Computed values

MoNiAg2Al6 (Amm2) was studied in DFT-HSE06, where its DOS within ~0.2 eV of E$_{F}$ equals 0.198 states/eV per atom. FePt3Cd2 (P4/mmm) (on the lattice of FePt3Zn2) was studied in DFT-PBEsol, where its DOS within ~0.2 eV of E$_{F}$ equals 0.588 states/eV per atom, its spin polarization around the Fermi energy equals -52.79 % and its largest atomic spin magnetic moment equals 2.974 μ_B.